formula & system & functional & remark & result \\
\hline
a-SiO$_2$ with an OH site density of 4.1 sites/nm² & reaction O-H* + IiPr → O* and (IiPr·H)* (IiPr = 1,3-diisopropylimidazol-2-ylidene), 1.45 nm² supercell, gas pressure 10 Pa & transition-state theory on HSE06-D3(BJ)//r2SCAN+rVV10 & r2SCAN+rVV10 missed its lab check on sticking probabilities; no saddle was found; one patch of a glass that a learned potential made; the reference surface relaxed to a lower form; the slab has a lower form & log10 of the forward rate per site in s⁻¹ at 250 °C, ignoring the reverse reaction 4.3 \\
a-In–Ga–Zn–O with cation ratio In:Ga:Zn = 5:1:6 & Ga atom (neighbours O at 1.80, 1.82 and 1.86 Å; nearest metal Zn at 3.03 Å; 1.72 Å from the defect) with the most spin in its sphere at an O vacancy (charge +1; the missing O was bonded to 1 In, 1 Ga and 2 Zn; nearest metals Ga at 1.7 Å, Zn at 1.8 Å, Zn at 2.0 Å, In at 2.6 Å and Zn at 3.3 Å) & LAK on r2SCAN geometries & a learned potential made the glass; this form is never the stable one in HSE06 & s-projected atomic spin population (PAW sphere) 0.031 electrons; p spin population ρ$_p$ inside the atom's PAW sphere 0.063 electrons; atomic d spin population ρ$_d$ within the PAW radius 0.013 electrons \\
vacancy-compensated Ca-doped Pca2₁ Hf$_{0.5}$Zr$_{0.5}$O$_2$, Ca on 3.12% of cation sites and vacancies on 1.56% of O sites & ε = 0% (biaxial), (111) film, Zr$_{16}$Hf$_{15}$CaO$_{63}$ SQS supercell, uniform P reversal, spacer and polar layers trading places & GGA-PBEsol & the same calculation in r2SCAN+rVV10 missed its lab check; real films switch at far lower fields & intrinsic switching field from the maximum slope of the energy path, forward 10.2 MV/cm; E$_c$,int from the path's maximum slope, backward direction 9.9 MV/cm \\
Si$_2$Cl$_6$-adsorbed hydroxylated anatase TiO$_2$ (001) surface, 4.7 terminal OH groups/nm² & molecularly adsorbed at 0.78 per nm² & rev-vdW-DF2//r2SCAN+rVV10 & not checked against measurements; the real surface's reconstruction is left out & adsorbate binding energy E$_b$ (more negative = stronger binding) -0.64 eV \\
an isolated pair of neutral K and Hf atoms & lowest electronic state found, relative to the separate atoms & scalar-relativistic Hartree-Fock & not checked against measurements; lacks spin-orbit coupling, which matters here & E$_{int}$ at R = 1.6 Å 18.17 eV; E$_{int}$ at R = 1.8 Å 9.717 eV; E$_{int}$ at R = 2 Å 5.437 eV; E$_{int}$ at R = 2.2 Å 3.201 eV; E$_{int}$ at R = 2.4 Å 1.968 eV; E$_{int}$ at R = 2.6 Å 1.230 eV \\
gaseous Y(acac)3 & acac: acetylacetonato & PBE0-D3(BJ) & - & d_Y-O (central atom-ligand bond) 2.243 Å; intrinsic atomic orbital (IAO) charge of the central Y atom 1.46 e; q(Y) of the central atom from Bader analysis 2.35 e \\
the aqueous equilibrium [Hg(H2O)6]²⁺ + C6H4N3⁻ ⇌ [Hg(C6H5N3)(OH)(H2O)2]⁺ + 3 H2O & ligand, in any protonation state: benzotriazole & PBE0-D3(BJ)/SMD//B3LYP-D4 with no outer waters & the same calculation in ωB97M-V/SMD missed its lab check; the method's mean absolute error on like measurements is 8.8 log units & log10 of the stability constant at 25 °C 20.7 \\
4L MoS$_2$ (AbA/BcB/AbA/BcB) & atomic planes listed from the bottom, A/B/C for anions and a/b/c for cations & r2SCAN+rVV10 & not checked against measurements & interlayer binding energy per interface 22.05 meV/Å² \\